DFT results

Calculations on polar Pca2₁ HfO$_2$ with cation-site fractions of 6.25% Al and 3.12% W (0 GPa, Hf$_{29}$Al$_2$WO$_{64}$ quasirandom supercell, single configuration, single domain, 1-axis on the long axis, 3-axis on the polarization vector as defined from cubic fluorite) with LDA (remark: not checked against measurements; uncertain, as one strain is very soft) yield a piezoelectric constant d33 of -2.5 pm/V, a piezoelectric constant d31 of -3.6 pm/V, a piezoelectric constant d32 of -1.7 pm/V, a piezoelectric constant d15 of -3.4 pm/V and a piezoelectric constant d24 of 8.5 pm/V.
Calculations on an ordered monolayer of the alcohol C18H38O (R-OH → RO* + H*, R = octadecyl, H* on a surface anion) on clean GaN(10$\bar{1}$0) surface (molecular coverage 2.43 nm⁻², 2 per periodic cell) with BEEF-vdW on rev-vdW-DF2 geometries (remark: not checked against measurements) yield a reaction energy per molecule (from the uncoated surface and the gas, negative if favourable) of -3.23 eV.